First-principles data

crystal & space group & system & theory & remark & result \\
\hline
Pd2As & Cmc2_1, #36 & DFT-r2SCAN optimised structure, a0 < c0 < b0 & r2SCAN + Boltzmann transport with a constant mean free path & this method missed its lab check; the bands' parts of the mean Hall coefficient nearly cancel, so unequal scattering could change even its sign & ordinary low-field Hall coefficient RH for B ∥ a at 295 K (negative for electrons) -10.6 ×10⁻¹⁰ m³/C; ordinary low-field Hall coefficient RH for B ∥ b at 295 K (negative for electrons) 1.05 ×10⁻¹⁰ m³/C; initial slope dρ_H/dB of the ordinary Hall resistivity at 295 K for B ∥ c (negative if electron-like) 3.25 ×10⁻¹⁰ m³/C; 295 K ordinary Hall coeff. (low field, avg. over directions, − for electrons, + for holes) -2.09 ×10⁻¹⁰ m³/C \\
a-Si3N4 with an areal density of 4.3 per nm² for NH2 and 4.3 per nm² for NH & - & reaction Mo(CO)6 → Mo(CO)5* + CO at a full inhibitor layer of CF3COOH (bound by CF3COOH + NH2* → C2O2F3* + NH3; 3.4 per nm²), less one molecule per cell,, lateral cell area 1.16 nm², under 10 Pa of gas & transition-state theory on optB88-vdW//r2SCAN+rVV10 & not checked against measurements; its edge-sharing tetrahedra may be unusually reactive; one patch of a glass that a learned potential made; the slab has a lower form; with estimated vibrations & lg(r_net / s⁻¹) per site, competing pathways excluded, T = 150 °C -8.5; lg(r_net / s⁻¹) per site, competing pathways excluded, T = 250 °C -7.1; lg(r_net / s⁻¹) per site, competing pathways excluded, T = 350 °C -6.1 \\
t-ZrO2 (101) slab in vacuum (P42/nmc, 5 cation layers) & - & indexed in a 3.6 × 3.6 × 5.2 Å basis, double-sided NH3 adsorption, 1 per side per 45 Å² cell & r2SCAN+rVV10 & the same calculation in HSE06 missed its lab check; sensitive to the arrangement of H; the k-mesh can miss a band edge & ionization energy from the bulk VBM averaged over both surfaces 6.14 eV \\
IrH(PF3)3_ad → Ir(PF3)3_ad + H_ad on IrSi (011) (Si-terminated, axes b < a < c) & - & - & harmonic transition-state theory on optB88-vdW//rev-vdW-DF2 & the same calculation in rev-vdW-DF2 missed its lab check on barriers & log10(kf/s⁻¹) at 200 °C 12.9; log10(kf/s⁻¹) at 300 °C 12.9; log10(kf/s⁻¹) at 400 °C 13.0; log10 kb (s⁻¹ per site, unit coverages) at 300 °C 10.3 \\
an O vacancy with added N near the interface of amorphous HfO2 on amorphous InGaZn4O7 & - & 1.8 Å into the amorphous InGaZn4O7 from interface 1 & HISS & one site in one model; a metastable level in HSE06; the glass itself may hold the carrier; includes a wider rearrangement of the stack; its depth differs with its charge; the same calculation in HSE06 missed its lab check & thermodynamic transition level ε(+2/+1) relative to the valence band maximum of amorphous InGaZn4O7 2.62 eV; thermodynamic transition level ε(+1/0) relative to the valence band maximum of amorphous InGaZn4O7 2.86 eV \\
the reaction SiI2OC(CH3)(CHC(CH3)(O))* → SiIOC(CH3)(CHC(CH3)(O))* + I* on Ni/Si-terminated NiSi(111) & - & - & optB88-vdW//rev-vdW-DF2 & the same calculation in rev-vdW-DF2 missed its lab check; no saddle was found on the path & energy barrier of the proposed pathway from the adsorbed reactant 0.18 eV \\
Al(CH3)2 on Mo(111) & - & - & rev-vdW-DF2 & - & minimum bond length from adsorbed-species aluminum to surface molybdenum 2.64 Å; minimum bond length from adsorbed-species carbon to surface molybdenum 2.31 Å; d(Al–C) in the adsorbate 2.17 Å; max. C-H bond length (adsorbate) 1.12 Å \\
gaseous CH3CF2 & - & name: 1,1-difluoroethyl radical & B2GP-PLYP-D3(BJ)//ωB97X-D3(BJ) & - & IP_ad 7.75 eV; electron affinity (adiabatic) 0.60 eV \\